Calculated properties

Q: What does hybrid DFT (HSE06) give for the AsBiSr3 (100) surface [Pmmn] (4.8 Å film)?
A: The ionization potential is 3.0 eV.